Simulation summary

With HSE06, we obtain for the hydrogen–hydrogen complex (H_i–H_i) in monoclinic zirconia (P21/c) (charge -1, spin 1/2, about C1 symmetry, nucleus: Zr with 7 O at 2.11 to 2.29 Å and 1 H at 2.40 Å, with the most spin) (remark: hardly checked against measurements for such a metal; this charge is never the stable one; much of the isotropic part may be the PAW potential's error; the isotropic part is numerically unsure by about 3 MHz; the orbital term is left out, and may be large; the isotropic part lacks core polarization) a ⁹¹Zr principal hyperfine coupling constant of smallest magnitude of 45.6 MHz, an A(⁹¹Zr) principal value (middle in magnitude) of 69.2 MHz and a largest-magnitude principal value of the ⁹¹Zr hyperfine tensor of 86.3 MHz. Calculations on a vacant hafnium site in ordered Hf0.5Zr0.5O2 (Pc) (polar orthorhombic phase, Hf and Zr in alternate (001) planes, charge -1, spin 1/2, about C1 symmetry, nucleus: Zr with 7 O at 2.04 to 2.29 Å, 5.12 Å from the atom with the most spin) with HSE06 (remark: the state is in doubt; the isotropic part is numerically unsure by about 3 MHz; the isotropic part lacks core polarization) yield a ⁹¹Zr principal hyperfine coupling constant of smallest magnitude of -0.31 MHz, an A(⁹¹Zr) principal value (middle in magnitude) of -0.32 MHz and a largest-magnitude principal value of the ⁹¹Zr hyperfine tensor of -0.57 MHz.